| Formula | Space group | Case | Method | Remark | Result |
|---|---|---|---|---|---|
| β-Si₃N₄ (0001) with surface densities of 6.0 Cl and 6.0 NH per square nanometre | - | recoil ejection of SiCl from the surface, SiCl launched as a whole along the outward normal, its Si having 3 bonds to surface N and lying 1.80 Å below the outermost atom, 1.50 nm² surface cell, T = 0 K | RPBE on r2SCAN geometries | not checked against measurements | energy required to fully detach neutral SiCl without re-optimisation of either fragment 11.23 eV |
| La₂O₃(0001) (hexagonal, hydroxylated, 10.0 OH/nm²) | - | C atom (in C3H8AlO2; bonded to H, O and 2 C) of the adsorbed product of the step O-AlMe(OiPr)* + H2O → O-Al(OH)(OiPr)* + CH4 (earlier: AlMe2(OiPr) monomer binds at O-H and loses Me as CH4), at a coverage of 0.83/nm² | r2SCAN on r2SCAN+rVV10 geometries | one of several forms of this termination; the surface is metastable, as it has a lower form; the product may have lower forms; a little less sure, as it converged slowly | QTAIM charge of C in the presence of the core hole, including the hole's charge -0.56 e; number of electrons gained by the adsorbate on core-hole formation from Bader analysis, which overestimates the charge transfer 0.11 |
| a-Al₂O₃-coated a-InGaZnO₄ | - | O atom (bonded to 3 Al at 1.80 to 1.90 Å; 2.8 Å from the defect's centre; 1.0 Å into the amorphous Al2O3 from the interface) at an O vacancy with added F (charge +1; 0.9 Å into the amorphous Al2O3 from the interface) in a stack | r2SCAN ΔSCF on HSE06 geometries | atoms' shifts narrowly missed their lab check; one small model of the interface; includes a wider rearrangement of the stack; atoms move off their sites | ΔEB(O 1s) referenced to the average line position inside the a-Al₂O₃ layer without the defect 1.08 eV |
| metathesis reaction ScBr₃ + GeH₄ → ScHBr₂ + GeH₃Br in the gas phase | - | - | collision-limit rate theory on ωB97M-V//ωB97X-D3(BJ) | not checked against measurements; no saddle was found, and the real rate may be far lower | common logarithm of an upper bound on the second-order rate coefficient in cm³ molecule⁻¹ s⁻¹ at 100 °C in the infinite-pressure limit -27.8; common logarithm of an upper bound on the second-order rate coefficient in cm³ molecule⁻¹ s⁻¹ at 200 °C in the infinite-pressure limit -23.5; common logarithm of an upper bound on the second-order rate coefficient in cm³ molecule⁻¹ s⁻¹ at 300 °C in the infinite-pressure limit -20.6; common logarithm of an upper bound on the second-order rate coefficient in cm³ molecule⁻¹ s⁻¹ at 400 °C in the infinite-pressure limit -18.6 |
| Sb-for-W substitution in amorphous W₃₉Si₂₃N₃₈ | - | mean value over the sites sampled | RPBE on r2SCAN geometries | not checked against measurements; a learned potential made the glass; some hops end in hardly any well; sites were chosen for an easy hop of the host's atom | energy barrier for hopping into an adjacent W vacancy 1.40 eV |
| rhombohedral bismuth selenide | R3̄m, No. 166 | As incorporated on the Bi sublattice | HSE | - | closest arsenic–selenium distance, charge state 0 2.47 Å; displacement of As from the lattice site in charge state 0 0.11 Å |
| a-In-Ga-O (cation ratio In:Ga = 3:1) | - | In atom (bonded to 5 O; to 6 O without the defect; 2.67 Å from the defect) at an O vacancy (charge +2; the missing O was bonded to 3 In and 1 Ga; nearest metals Ga at 2.0 Å, In at 2.3 Å, In at 2.7 Å, In at 2.8 Å and In at 3.1 Å) | HSE06 on r2SCAN geometries | such values missed their lab check, which had only other elements; a learned potential made the glass | ¹¹⁵In quadrupole coupling C_Q (eQV_zz/h) 331 MHz |
| a-Ga-Zn-O (cation ratio Ga:Zn = 2:1) | - | Ga atom (bonded to 4 O; 3.66 Å from the defect) at an O vacancy with two H 3.4 and 5.8 Å away (charge +2; as one H on metal and a hydroxyl; the missing O was bonded to 2 Ga and 1 Zn; the metals nearest to the vacant site are Ga at 1.7 Å, Ga at 2.0 Å, Zn at 2.2 Å, Ga at 3.3 Å and Zn at 3.4 Å) | r²SCAN | such values missed their lab check; a learned potential made the glass; includes a lasting rearrangement of the glass | ⁷¹Ga NMR quadrupolar coupling parameter C_Q 20.2 MHz; asymmetry parameter η of the electric field gradient tensor 0.46 |
| the aqueous cleavage of the Si-O bond of SiF3-OSi(OH)3 (a cluster model of SiO2) by HF | - | 2 further explicit waters, etchant at 1 mol/L, associative path | LC-ωPBE-D3(BJ)/SMD//B3LYP-D4 | this method missed its lab check; the change with temperature is unreliable | log10(k_Eyring/s⁻¹) per bond at 80 °C with 1 mol/L etchant 4.8 |
| zinc blende Si₀.₅Ge₀.₅ | - | B–Sb defect pair (B_Ge–Sb_Si), an ordered alloy, charge 0, C3v symmetry, local vibrational mode: the 2nd highest of 3 | PBEsol at r2SCAN's lattice | - | ω_harm (64-site cell, 1 k-point) 503 cm⁻¹ |
| monoclinic zirconia | P2₁/c, No. 14 | La–H defect pair (La_Zr–Hᵢ), charge +1, spin 1/2, about C1 symmetry, nucleus: O with 2 Zr at 2.06 to 2.13 Å, 1 O at 2.10 Å and 1 La at 2.35 Å, with the most spin | HSE | a lower, rearranged state exists | smallest-magnitude principal value of the ¹⁷O hyperfine tensor 21.5 MHz; intermediate-magnitude principal value of the ¹⁷O hyperfine tensor 22.8 MHz; ¹⁷O A-tensor eigenvalue of largest magnitude -221 MHz; core-polarization contribution to the ¹⁷O isotropic hyperfine coupling constant 69.8 MHz |
| gaseous VCl3(NEt2) | - | name: trichloro(diethylamido)vanadium | binary-encounter-Bethe (BEB) theory on Hartree-Fock orbitals with an ωB97M-V threshold | not checked against measurements; its ionization threshold is unsure | electron-impact TICS at 10 eV 0.0941 Å²; electron-impact TICS at 12 eV 0.352 Å²; electron-impact TICS at 15 eV 2.45 Å²; electron-impact TICS at 20 eV 7.55 Å²; electron-impact TICS at 30 eV 15.2 Å²; electron-impact TICS at 50 eV 21.9 Å² |
| (101)-oriented alpha-cristobalite SiO₂ with 4.9 Q3 Si-OH surface sites per nm² | - | band of the bend of CH bonded to two C and Hf (the 2nd highest in wavenumber of 6 such; 2 modes per cell) at the reacting site before the step O-Hf(C5H5)2Cl* + H2O → O-Hf(C5H5)2(OH)* + HCl (earlier: HfCp2Cl2 binds at O-H and loses Cl as HCl), 1.6 nm² surface cell | r2SCAN+rVV10 | such values missed their lab check in r2SCAN+rVV10 | intensity-weighted mean harmonic frequency 1282 cm⁻¹; ω_harm (D in place of H) 1006 cm⁻¹ |
| amorphous InGaZnO₄ with a surface OH density of 6.9 nm⁻² | - | band of the O-H stretch of hydrogen-bonded OH bonded to Ga and In (the higher in wavenumber of 2 such; one mode per cell) at the reacting site before the step O-H* + O-SiH2(NEt2)* → (O)2SiH2* + HNEt2 (earlier: SiH2(NEt2)2 binds at O-H and loses NEt2 as HNEt2), 1.2 nm² surface cell | rev-vdW-DF2 | not checked against measurements; one small patch, and a learned potential made the glass | IR intensity per cell with the field normal to the surface 9.7 km/mol |
| C-type yttrium oxide | - | Ca–N defect pair (Ca_Y–N_O), ground-state configuration in each charge state | HSE | its two charges lie on unlike sites or axes; not checked against measurements | transition level (+1/-1) above Ev 2.16 eV; pressure coefficient of the (+1/-1) transition level relative to the valence band maximum 6 meV/GPa; pressure coefficient of the (+1/-1) transition level relative to the conduction band, as depth below the CBM 23 meV/GPa |
| HfO₂ (polar orthorhombic Pca2₁) doped with Er on 6.25% of the cation sublattice and charge-balanced by vacancies on 1.56% of O sites | - | ε = -2% (biaxial), (111) film, Hf₃₀Er₂O₆₃ SQS supercell, uniform P reversal along the tetragonal-mediated path | GGA-PBEsol | the same calculation in r2SCAN+rVV10 missed its lab check; real films switch at far lower fields | forward-switching intrinsic Ec, from the steepest gradient of the energy–polarization path 11.9 MV/cm; Ec (intrinsic, max. path slope, backward) 10.7 MV/cm |
| cubic cobalt aluminide | Pm3̄m, No. 221 | pulled along [100] under a steady isostatic pressure of 4 GPa, otherwise free to deform, stress and strain zeroed after pressurization | GGA-PBEsol | - | tensile stress (true) at 15% extension 16.3 GPa; tensile stress (true) at 17.5% extension 17.4 GPa; tensile stress (true) at 20% extension 18.8 GPa; tensile stress (true) at 22.5% extension 20.5 GPa; tensile stress (true) at 25% extension 22.4 GPa |
| Pt | Fm-3m | I trapped at a vacancy | PBEsol on rescaled r2SCAN geometries | not checked against measurements; run without spin, though r2SCAN would give the crystal moments; the small cell strains the interstitial, raising its energy | log10 of the vacancy-to-host-atom ratio at which half of the iodine is trapped at 100 °C -87.7; log10 of the vacancy-to-host-atom ratio at which half of the iodine is trapped at 400 °C -48.8; log10 of the vacancy-to-host-atom ratio at which half of the iodine is trapped at 800 °C -30.8 |
| Nb substituting for Al at the Σ5 (310)[001] symmetric tilt grain boundary in CsCl-type RhAl | - | one solute atom per 0.84 nm² | GGA-PBEsol | not checked against measurements | Rice-Wang change in work of separation per solute atom, solute left in its as-cleaved position (negative if embrittling) 0.39 eV |
| gaseous ZnMe(NC4H8) | - | name: methyl(pyrrolidino)zinc | G0W0@ωB97X-D3(BJ)//ωB97X-D3(BJ) | not checked against measurements | electron binding energy of occupied level 14, numbered downward from the highest with degenerate levels taken together 16.6 eV; electron binding energy of occupied level 15, numbered downward from the highest with degenerate levels taken together 16.7 eV; electron binding energy of occupied level 16, numbered downward from the highest with degenerate levels taken together 16.9 eV; electron binding energy of occupied level 17, numbered downward from the highest with degenerate levels taken together 18.9 eV; electron binding energy of occupied level 18, numbered downward from the highest with degenerate levels taken together 18.9 eV; electron binding energy of occupied level 19, numbered downward from the highest with degenerate levels taken together 21.8 eV |
| intermediate of the gas-phase protolysis ScCp3 + N2H4 → Sc(NH2NH)Cp2 + CpH | - | S = 0, reacting bonds present: only the original H-N and the newly formed Sc-N | ωB97X-D3(BJ) | - | r(H–C) for the bond made in the reaction 2.06 Å; MBO of the H–C bond that forms in the reaction 0.15 |
| SiH₂Cl on Ni/Si-terminated NiSi(111) in the presence of preadsorbed CO (8.6 × 10¹⁴ cm⁻²) | - | supercell area of 1.16 nm² | rev-vdW-DF2 | the layer rearranges into a higher form than its reference, and a lower one may exist | shortest silicon-silicon bond from adsorbate to surface 2.37 Å; d_Si–H of the adsorbed species 1.49 Å; d_Si–Cl of the adsorbed species 2.07 Å |
| H at the Σ3 (111)[1-10] symmetric tilt grain boundary (coherent twin) in fcc Ir | - | interstitial, 5.21 solute atoms per nm² | PBEsol + Landauer transport | the same calculation in r2SCAN missed its lab check on pure metals' clean boundaries; the solute hardly binds there; the solute's site lies off the boundary plane; may not be converged | ΔγGB (specific resistance change from the clean GB) 0.0251 fΩ m²; AR 0.122 fΩ m²; mean probability of electron backscattering at the interface 18.9 %; area-normalized Landauer conductance 1.551 ×10¹⁵ S/m² |
| amorphous indium gallium zinc oxide with an atomic ratio of In:Ga:Zn = 1:4:1 | - | Ga atom (bonded to 4 O; 3.23 Å from the defect) at interstitial H (charge +1; as a hydroxyl; nearest metals Zn at 2.5 Å, Ga at 2.5 Å, Ga at 2.6 Å, Zn at 2.6 Å and Ga at 2.7 Å) | r²SCAN | not checked against measurements; a learned potential made the glass; without the cell's charged background, about 0.2 eV higher per unit of positive charge; with the core hole its sign may differ | Ga 1s XPS binding energy shift (initial-state approximation) referenced to the mean of all Ga sites in the defect-free film -0.58 eV; initial-state ΔBE(Ga 1s) vs. the same atom without the defect -0.08 eV |
| amorphous In-Zn oxide (In:Zn = 1:3) | - | Zn atom (bonded to 4 O; 3.95 Å from the defect) at interstitial H (charge +1; as a hydroxyl; nearest metals Zn at 2.3 Å, Zn at 2.4 Å, In at 2.6 Å, In at 2.8 Å and In at 2.9 Å) | LAK on r2SCAN geometries | such values missed their lab check; a learned potential made the glass | nuclear quadrupole coupling constant C_Q of ⁶⁷Zn 16.0 MHz |
| wurtzite-type Zn₀.₆₇Mg₀.₃₃O(0001) capacitor with Ta-terminated TaC(111) electrodes at zero bias | - | film 8 cation layers thick, zigzag-chain ordering of the rarer cation, NaCl-type TaC coherently strained to the film, monodomain, layers numbered from the interface at the tail of P | r2SCAN+rVV10 | not checked against measurements; an interface reacted | DOS at the Fermi level in cation layer 7 0.0043 per eV per cation; DOS at the Fermi level in cation layer 8 0.015 per eV per cation |
| oxidation of the Si–Ge bond in the SiGe cluster model Si(OH)₃-Ge(SiH₃)₃ by H₂O₂ in aqueous solution | - | extra explicit H2O: 3, etchant: 1 mol/L, reaction type: multistep oxidation | ωB97M-V/SMD//B3LYP-D4 | this method missed its lab check; ωB97M-V's barriers for Ge and SiGe are far above those from measured etch rates | gas-phase electronic contribution to the activation free energy at 25 °C -43.8 kJ/mol; ΔΔG‡_solv (continuum model, 25 °C) 66.3 kJ/mol; ΔZPVE term in ΔG‡ (25 °C) 5.0 kJ/mol; thermal contribution to the activation enthalpy (excluding zero-point energy) at 25 °C -4.6 kJ/mol; entropic contribution (−TΔS‡) to the Gibbs free energy of activation at 25 °C 63.2 kJ/mol |
| cubic IrAl | Pm3̄m, No. 221 | vacancy-mediated migration of Sn, replacing aluminum, with an aluminum-site vacancy as its partner | RPBE on r2SCAN geometries | not checked against measurements | Eb(solute–vacancy), with Eb > 0 for attraction 0.41 eV |
| aluminum nitride | P6₃mc, No. 186 | ordered alloy with carbon at a site fraction x = 1/8 on the aluminum sublattice, wurtzite, neutral Al₇CN₈ cell (Cm), pulled along [0001] with lateral and shear stresses relaxed to zero | r²SCAN | the cell distorts with no load, and only one orientation of that was followed | μ_tot (per 16-atom cell, 12.5% tensile strain) 1 Bohr magnetons; μ_tot (per 16-atom cell, 12.8% tensile strain) 1 Bohr magnetons; μ_tot (per 16-atom cell, 13.1% tensile strain) 1 Bohr magnetons; μ_tot (per 16-atom cell, 13.4% tensile strain) 1 Bohr magnetons; μ_tot (per 16-atom cell, 13.8% tensile strain) 1 Bohr magnetons |
| amorphous indium gallium zinc oxide with an atomic ratio of In:Ga:Zn = 1:2:1 | - | O vacancy (charge +2) | r²SCAN | not checked against measurements; a learned potential made the glass; with the core hole its sign may differ; some sites aren't minima in HSE06; some sites include a lasting rearrangement of the glass | 1σ dispersion of the initial-state O 1s binding energy shift among 34 sites, averaged per site over O within 4 Å of the defect, relative to the same atoms without the defect 0.12 eV |
| near-interface Mo vacancy in the amorphous SiO₂/monolayer MoS₂ stack | - | z = 3.1 Å into the ML MoS₂ from interface 2, site with 6 S nearest neighbours | TASK | one site in one model; includes a wider rearrangement of the stack; the carrier is trapped on other atoms nearby; not converged with the cell's size; the same calculation in HSE06 missed its lab check | defect level (0/-1) above the valence band edge of monolayer MoS₂ 0.84 eV |
| clean Si(100)-p(2×2) buckled-dimer surface after addition of 6.8 H atoms per nm² | - | recoil ejection of SiH from the surface, whole SiH group kicked along the outward surface normal, 3 Si–Si bonds to the surface, group's Si atom 1.40 Å below the topmost atom, 1.18 nm² cell, 0 K | r2SCAN molecular dynamics | this method missed its lab check on differences between elements' cohesive energies | minimum recoil energy for ejection 9.38 eV; threshold recoil energy as a multiple of the removal energy without relaxation 1.32 |